Simulation summary

When a Mn dopant on a Cr site in Al3CrLa2 in #194 (site fraction 1/6) is calculated with HSE06, the density of states within about 0.4 eV of the Fermi energy is 0.456 states/eV per atom, the spin polarization near the Fermi level is 14.80 %, the net magnetic moment of the simulation cell (spin only) is 21.22 Bohr magnetons and the largest local magnetic moment (spin contribution) is 4.341 Bohr magnetons.
When Zr substituting for Al in C11b Cr2Al in I4/mmm (1 in 9) is calculated with rSCAN, the density of states within about 0.4 eV of the Fermi energy is 0.732 states/eV per atom.
We ran HISS on Pt2Te in P63/mmc and found that its density of states within about 0.2 eV of the Fermi energy is 0.361 states/eV per atom.
When the (111) surface plane of PdNa2H6 in #225 (slab thickness = 8.3 Å) is calculated with HSE06, the electron affinity (EA) is 2.1 eV.
We ran PBEsol on the (100) surface of Y3Sn7 in Cmmm (8.7 Å film) and found that its surface energy per unit area is 0.9 J m⁻².
When neutral interstitial H in Pb3Zr5 in #193 (32-atom supercell) is calculated with r²SCAN, the largest host-atom relaxation distance is 0.022 Å.
We ran PBEsol on an In dopant on a Mg site in RhZrMg in #129 (site fraction 1/18) and found that its density of states within about 0.4 eV of the Fermi energy is 0.587 states/eV per atom.
When ScSbTe3 in Pnma is calculated with r²SCAN, the lattice parameter a is 10.61 Å, the length of lattice vector b is 4.225 Å, the unit cell dimension c is 15.04 Å, the density is 5.417 g cm⁻³, the mean NN distance is 2.865 Å and the shortest interatomic distance is 2.856 Å.
We ran optPBE-vdW on the (10-10) surface plane of CuZr6Te2 in #189 (slab thickness = 6.6 Å) and found that its computed band gap is 0.0 eV.
When AlNb4GeC2 in #187 is calculated with r²SCAN, the V/N is 14 A^3/atom.
We ran PBEsol on a thin (100)-oriented layer of Ga2Sc4O (~8 Å thick, indexed on the ordered crystal's axes, outermost Sc replaced by Al) and found that its mean NN distance is 2.322 Å, its vertical height h between the lowest and highest atoms is 6.351 Å and its distance from a substituted site to the nearest host atom in the film is 1.985 Å.
We ran r2SCAN+rVV10 on neutral interstitial H in Zn2ScGe in #123 (32-atom supercell, elemental reference states) (remark: doubtful) and found that its E_f is 0.3 eV.
We ran TASK on Cd2Hf2Pt3 in Cm and found that its density of states within about 0.4 eV of the Fermi energy is 0.385 states/eV per atom.
We ran r²SCAN on Al2Rh3Mo in #123 and found that its V/N is 14 A^3/atom.
When Mg2Cd3Te5 in I-4m2 is calculated with PET-MAD-S 1.6 (machine-learned potential), the V/N is 35 A^3/atom.
When Fe3Si4 in C2/m is calculated with HSE06 (remark: doubtful: it includes the strain energy of another functional's geometry), the E_form is 0.0 eV/atom.
When Sr substituting for La in LaYO3 in P-6m2 (1 in 6) is calculated with r²SCAN, the substitutional energy is 3.5 eV.
We ran r²SCAN on RhLiRbF6 in #149 and found that its V/N is 16 A^3/atom.
When V substituting for Y in AlB2-type YB2 in P6/mmm (1 in 8) is calculated with HSE06, the substitutional energy is 0.5 eV.
When the (010) surface plane of NiY2Si2 in #12 (slab thickness = 8.3 Å) is calculated with r²SCAN, the workfunction is 3.6 eV.
When the (001) surface of Pt8Ni in I4/mmm (3.9 Å film) is calculated with HSE06, the magnetic moment per atom is 0.4 μB/atom.
When the (10-11) surface of Co2AgSn4 in R-3m (3.6 Å film) is calculated with LDA (remark: doubtful), the density of states within about 0.2 eV of the Fermi energy is 0.842 states/eV per atom.
When a neutral vacancy on the Te sublattice in SnHfS2Te2 in #164 (24-atom supercell, elemental reference states) is calculated with r2SCAN+D3(BJ), the E_f is 3.3 eV.
We ran PBEsol on the (10-10) surface of RbFeMo2O8 in P-3 (14.8 Å film) (remark: not the ground state) and found that its mean NN distance is 1.838 Å, its distance between the top and bottom atomic planes of the slab is 13.13 Å and its shortest interatomic distance is 1.627 Å.